Crystal	Space group	System	Method	Remark	Smallest-magnitude principal value of the ¹¹⁹Sn hyperfine tensor [MHz]	¹¹⁹Sn HFC tensor principal value (second largest in magnitude) [MHz]	Principal ¹¹⁹Sn hyperfine coupling constant of largest magnitude [MHz]
baddeleyite-type HfO₂	-	Sn_Hf-Lu_Hf, charge 0, spin 1/2, about C1 symmetry, nucleus: Sn with 6 O at 2.00 to 2.13 Å, part of the defect, 2.68 Å from the atom with the most spin	HSE06	the isotropic part lacks core polarization	102	105	124
rutile SnO2	P42/mnm	Tc on Sn's site, charge +1, spin 1, about C2h symmetry, nucleus: Sn with 6 O at 2.05 to 2.14 Å, 3.73 Å from the atom with the most spin, mean of 4 alike	HSE06	the isotropic part lacks core polarization	-32.2	-32.3	-40.6